DFT results

(001)-oriented Al1 Co2 Cu2 surface (space group I4/mmm, #139), 21.3 Å film
functional: BEEF-vdW
net spin moment: 0.27 Bohr magnetons per atom

Na1 O2 Pr1 (space group I4$_1$/amd, #141)
functional: PBEsol
net spin moment: 0.50 Bohr magnetons per atom

Co3GaAl3 (space group R-3m)
functional: PBEsol
net spin moment: 0.10 Bohr magnetons per atom

(110)-oriented Co1 Pt1 surface (space group P4/nmm, #129), 7.6 Å film
functional: PBEsol
net spin moment: 1.06 Bohr magnetons per atom

Er2 Mg1 (space group I4/mmm, #139)
functional: HSE06
net spin moment: 1.71 Bohr magnetons per atom

Ta5Co (space group C2/m), (100) surface, 4.8 Å film
functional: r2SCAN
net spin moment: 0.36 Bohr magnetons per atom

Cr2Ga2Se5S (space group Cm)
functional: HSE06
net spin moment: 0.60 Bohr magnetons per atom

Co3 Mo2 Pt4 (space group C2/m, #12)
functional: PBEsol
net spin moment: 0.32 Bohr magnetons per atom

ordered FeGa$_4$Al$_{0.5}$In$_{0.5}$ (space group I4/m, #87)
functional: r2SCAN
net spin moment: 0.30 Bohr magnetons per atom

Ni1 Pt4 (space group C2/m, #12)
functional: r2SCAN
net spin moment: 0.34 Bohr magnetons per atom

Co5CuGa4 (space group P4/mmm)
functional: HSE06
net spin moment: 0.61 Bohr magnetons per atom

(001)-oriented orthorhombic perovskite CaCrO$_3$ surface, 10.5 Å film
functional: HSE06
remark: not the ground state
net spin moment: 0.40 Bohr magnetons per atom

FeVO$_4$-IV
functional: HISS
remark: not the ground state
net spin moment: 0.83 Bohr magnetons per atom

Bi1 Br1 Mn1 Se2, (001) surface slab, about 13 Å thick
functional: LDA
remark: not the ground state
net spin moment: 0.98 Bohr magnetons per atom

CeAgAs2 (space group P4/nmm), (100) surface, 6.1 Å film
functional: optPBE-vdW
net spin moment: 0.12 Bohr magnetons per atom

Ba1 Ge2 Mn2 (space group I4/mmm, #139)
functional: PBEsol
net spin moment: 0.85 Bohr magnetons per atom

MnPdNi6 (space group P-6m2)
functional: PBEsol
net spin moment: 0.94 Bohr magnetons per atom

Co3 Cu10 Ni1 (space group C2, #5)
functional: HISS
net spin moment: 0.42 Bohr magnetons per atom

(100)-oriented Fe4 Ge2 Lu1 surface (space group P4$_2$/mnm, #136), 7.0 Å film
functional: r2SCAN
net spin moment: 1.22 Bohr magnetons per atom

TiPt2Al4 (space group R-3m), (11-20) surface, 10.7 Å film
functional: HSE06
net spin moment: 0.08 Bohr magnetons per atom

(101)-oriented Cr1 Ge3 Ti4 surface (space group I4/mcm, #140), 6.6 Å film
functional: PBEsol
remark: doubtful
net spin moment: 0.02 Bohr magnetons per atom

YMnPdSi2, (100) film, about 8 Å thick, with Cu for the outermost Mn
functional: r2SCAN
net spin moment: 0.35 Bohr magnetons per atom

MnCoPt2Ni2 (space group P2/m)
functional: PBEsol
net spin moment: 1.10 Bohr magnetons per atom

(10$\bar{1}$0)-oriented Hg2 U1 surface (space group P6/mmm, #191), 13.2 Å film
functional: PBEsol
net spin moment: 1.16 Bohr magnetons per atom

(101)-oriented Ru4 V1 Zr5 surface (space group P4/mmm, #123), 12.7 Å film
functional: PBEsol
net spin moment: 0.02 Bohr magnetons per atom

Co2 Fe3 Mn2 (space group C2/m, #12)
functional: PBEsol
net spin moment: 1.72 Bohr magnetons per atom

Cu5 O8 (space group F$\bar{4}$3m, #216)
functional: LDA
net spin moment: 0.00 Bohr magnetons per atom

(001)-oriented Ag6 Au2 Mn1 surface (space group C2/m, #12), 12.1 Å film
functional: EV93
net spin moment: 0.49 Bohr magnetons per atom

(001)-oriented Ni4 Rh3 surface (space group I4/mmm, #139), 12.2 Å film
functional: r2SCAN+rVV10
net spin moment: 0.92 Bohr magnetons per atom

Ga2 Mg6 Mn1 (space group P$\bar{6}$2m, #189)
functional: PBEsol
remark: not the ground state
net spin moment: 0.30 Bohr magnetons per atom

Co3 Pd2 Pt1, (100) surface slab, about 11 Å thick (on the ordered crystal's own axes), with Ni for the outermost Pd
functional: HSE06
net spin moment: 1.36 Bohr magnetons per atom

(10$\bar{1}$0)-oriented F6 Ge1 K2 Mn1 surface (space group R$\bar{3}$, #148), 3.5 Å film
functional: PBEsol
net spin moment: 0.50 Bohr magnetons per atom